AlAs0.9375P0.0625/GaAs on GaAs(001)
functional: HSE06 + SOC
barrier height for electrons going from the first layer to the second layer: -0.0673 eV
barrier height for holes going from the first layer to the second layer: -0.615 eV
theoretical bandgap of the first layer: 1.99 eV
theoretical bandgap of the second layer: 1.30 eV

interface between Ni3Si and Ge(100)
functional: r2SCAN with HSE06 band edges
n-SBH: 0.625 eV
p-SBH: 0.0277 eV